At the r²SCAN level, MgAu$_2$ [C2/m] shows a nearest neighbours (Mg–Au) of 2.79 Å and a nearest neighbours (Au–Au) of 2.84 Å.
According to r²SCAN, YRh$_2$Ge [I4/mmm] has a nearest neighbours (Rh–Ge) of 2.79 Å and a nearest neighbours (Y–Rh) of 2.79 Å.
At the r²SCAN+rVV10 level, K$_2$La$_2$PaS$_6$ [C2/m] shows a nearest neighbours (Pa–S) of 2.73 Å, a nearest neighbours (La–S) of 2.88 Å and a nearest neighbours (K–S) of 3.22 Å.
At the r²SCAN+rVV10 level, Pt$_2$Bi$_2$Te [P2$_1$/m] shows a nearest neighbours (Pt–Te) of 2.65 Å and a nearest neighbours (Pt–Bi) of 2.76 Å.
According to r²SCAN+rVV10, K$_2$CdZrSe$_4$ [P2/m] has a nearest neighbours (Zr–Se) of 2.72 Å, a nearest neighbours (Cd–Se) of 2.78 Å and a nearest neighbours (K–Se) of 3.15 Å.
According to r²SCAN+rVV10, GaSeF [Pnnm] has a nearest neighbours (Ga–F) of 1.78 Å and a nearest neighbours (Ga–Se) of 2.42 Å.
According to r²SCAN, MgHf$_4$Zr$_5$ [P4/mmm] has a nearest neighbours (Hf–Zr) of 3.13 Å, a nearest neighbours (Hf–Hf) of 3.17 Å, a nearest neighbours (Mg–Mg) of 3.17 Å and a nearest neighbours (Zr–Zr) of 3.17 Å.
According to r²SCAN+rVV10, Cs3Pm2AcTe6 [C2/m] has a nearest neighbours (Pm–Te) of 3.19 Å, a nearest neighbours (Ac–Te) of 3.31 Å and a nearest neighbours (Cs–Te) of 3.74 Å.
At the r²SCAN level, ZrW$_2$Mn$_9$ [R$\bar{3}$m] shows a nearest neighbours (Mn–Mn) of 2.38 Å, a nearest neighbours (W–Mn) of 2.80 Å and a nearest neighbours (Zr–Mn) of 2.84 Å.
According to r²SCAN, Rb$_3$TlCd$_2$F$_9$ [P$\bar{3}$m1] has a nearest neighbours (Cd–F) of 2.20 Å, a nearest neighbours (Tl–F) of 2.33 Å and a nearest neighbours (Rb–F) of 3.17 Å.
At the r²SCAN+U+rVV10 level, FeF$_6$ [C2/c] shows a nearest neighbours (F–F) of 1.40 Å and a nearest neighbours (Fe–F) of 1.71 Å.
According to r²SCAN+rVV10, La$_4$IrSe$_3$ [Cmmm] has a nearest neighbours (La–Ir) of 2.79 Å and a nearest neighbours (La–Se) of 3.01 Å.
According to r²SCAN+rVV10, Sr$_2$YbAsCl$_3$ [P4/mmm] has a nearest neighbours (Sr–Cl) of 2.92 Å and a nearest neighbours (Yb–As) of 2.92 Å.
According to r²SCAN, La$_5$Ir$_3$Ga$_2$ [I2$_1$3] has a nearest neighbours (Ir–Ga) of 2.69 Å and a nearest neighbours (La–Ir) of 2.85 Å.
At the r²SCAN level, MgAl2 [P63/mmc] shows a nearest neighbours (Al–Al) of 2.64 Å and a nearest neighbours (Mg–Al) of 3.13 Å.
At the r²SCAN level, C40 vanadium disilicide shows a nearest neighbours (Si–Si) of 2.46 Å and a nearest neighbours (V–Si) of 2.49 Å.